Computed values

gaseous SnMeBr, name: bromo(methyl)tin; r2SCAN-D4//ωB97X-D3(BJ) (remark: not checked against measurements); vertical ionisation energy (VIE) 8.50 eV; adiabatic ionization energy 8.27 eV; EA_vert 1.17 eV; AEA 1.35 eV; anion VDE 1.41 eV
gaseous WF5(OtBu), name: (tert-butoxo)pentafluorotungsten; r2SCAN-D4//ωB97X-D3(BJ) (remark: not checked against measurements); vertical ionisation energy (VIE) 11.19 eV; EA_vert 1.31 eV; AEA 1.92 eV; anion VDE 2.43 eV
gaseous GaCl3(PH3), name: trichloro(phosphine)gallium; B2GP-PLYP-D3(BJ)//ωB97X-D3(BJ) (remark: not checked against measurements); vertical ionisation energy (VIE) 10.80 eV; AEA to a weakly bound anionic complex of fragments 1.27 eV; VDE of the anionic complex of weakly interacting fragments 3.32 eV
gaseous Se2, name: diselenium; B2GP-PLYP-D3(BJ)//ωB97X-D3(BJ) (remark: not checked against measurements); vertical ionisation energy (VIE) 8.76 eV; adiabatic ionization energy 8.79 eV; EA_vert 1.66 eV; anion VDE 1.89 eV
gaseous Nb(NtBu)Br, name: bromo(tert-butylimido)niobium; ωB97M-V//ωB97X-D3(BJ) (remark: not checked against measurements); vertical ionisation energy (VIE) 6.95 eV; adiabatic ionization energy 6.79 eV; EA_vert 1.09 eV; AEA 1.48 eV; anion VDE 1.77 eV
gaseous ZrCl4(NCMe), name: (acetonitrile)tetrachlorozirconium; B2GP-PLYP-D3(BJ)//ωB97X-D3(BJ) (remark: not checked against measurements); vertical ionisation energy (VIE) 10.74 eV; adiabatic ionization energy 9.63 eV; EA_vert 0.58 eV; AEA to a weakly bound anionic complex of fragments 1.17 eV; VDE of the anionic complex of weakly interacting fragments 2.49 eV
gaseous NiOCl, name: chlorooxonickel; B2GP-PLYP-D3(BJ)//ωB97X-D3(BJ) (remark: not checked against measurements); vertical ionisation energy (VIE) 10.60 eV; EA_vert 3.69 eV; AEA 3.67 eV; anion VDE 3.73 eV
gaseous CaS, name: calcium monosulfide; r2SCAN-D4//ωB97X-D3(BJ) (remark: not checked against measurements); vertical ionisation energy (VIE) 6.92 eV; adiabatic ionization energy 6.73 eV; EA_vert 1.24 eV; AEA 1.33 eV; anion VDE 1.36 eV